When NaFePO4 (space group Pnma) is calculated with r2SCAN+U, the phonon free energy at 50 K is 80 meV per atom, the phonon free energy at 100 K is 79 meV per atom, the phonon free energy at 200 K is 70 meV per atom, the phonon free energy at 298 K is 53 meV per atom, the phonon free energy at 600 K is -29 meV per atom and the phonon free energy at 1000 K is -192 meV per atom.

When C12H8MnN2O4 (space group C2/c) is calculated with r2SCAN+rVV10, the phonon free energy at 50 K is 189 meV per atom, the phonon free energy at 100 K is 188 meV per atom, the phonon free energy at 200 K is 182 meV per atom, the phonon free energy at 298 K is 173 meV per atom, the phonon free energy at 600 K is 123 meV per atom and the phonon free energy at 1000 K is 18 meV per atom.

We ran DFT (r2SCAN) on wurtsalt ZnZrN2 and found that its phonon free energy at 50 K is 63 meV per atom, its phonon free energy at 100 K is 61 meV per atom, its phonon free energy at 200 K is 51 meV per atom, its phonon free energy at 298 K is 34 meV per atom, its phonon free energy at 600 K is -57 meV per atom and its phonon free energy at 1000 K is -233 meV per atom.

We ran DFT (r2SCAN) on CaYCuTeS2 (space group Cmcm) and found that its phonon free energy at 50 K is 30 meV per atom, its phonon free energy at 100 K is 26 meV per atom, its phonon free energy at 200 K is 6 meV per atom, its phonon free energy at 298 K is -25 meV per atom, its phonon free energy at 600 K is -163 meV per atom and its phonon free energy at 1000 K is -405 meV per atom.